DFT results

When AlGa2Rh (space group No. 136) is calculated with r2SCAN, from the Fermi surface, the mean plasma frequency is 1.84 eV.

We ran r2SCAN, from the Fermi surface on Th2AuON (space group No. 119) and found that its mean plasma frequency is 3.77 eV.

We ran r2SCAN, from the Fermi surface on Ag4Y (space group No. 87) and found that its mean plasma frequency is 4.51 eV.

When BaGe3 (space group No. 194) is calculated with r2SCAN, from the Fermi surface, the mean plasma frequency is 5.83 eV.

When Ga3Y5 (space group No. 193) is calculated with r2SCAN, from the Fermi surface, the mean plasma frequency is 1.73 eV.

When ZrSb (space group No. 63) is calculated with r2SCAN+rVV10, from the Fermi surface, the mean plasma frequency is 2.10 eV.

We ran r2SCAN+rVV10, from the Fermi surface on In3Pt2Pd (space group No. 65) and found that its mean plasma frequency is 5.76 eV.

When Co3LuB2 (space group No. 191) is calculated with PBEsol, from the Fermi surface, the mean plasma frequency is 4.46 eV.

When ReTi2 (space group No. 164) is calculated with r2SCAN, from the Fermi surface, the mean plasma frequency is 4.40 eV.

We ran r2SCAN, from the Fermi surface on Fe6CN2 (space group No. 12) and found that its mean plasma frequency is 2.63 eV.

We ran r2SCAN+rVV10, from the Fermi surface on PbAg2Li4Si (space group No. 166) and found that its mean plasma frequency is 4.47 eV.

When Y3Si3F2 (space group No. 63) is calculated with r2SCAN+rVV10, from the Fermi surface, the mean plasma frequency is 2.63 eV.

We ran r2SCAN+rVV10, from the Fermi surface on Y8Ru4N3 (space group P4/mmm) and found that its mean plasma frequency is 4.02 eV.

We ran PBEsol, from the Fermi surface on TlBa3N (space group No. 194) and found that its mean plasma frequency is 2.84 eV.

We ran r2SCAN, from the Fermi surface on Bi2Rh6Cs3As4 (space group No. 139) and found that its mean plasma frequency is 3.05 eV.

We ran PBE, from the Fermi surface on orthorhombic TiNiSi (space group Pnma) and found that its mean plasma frequency is 0.98 eV.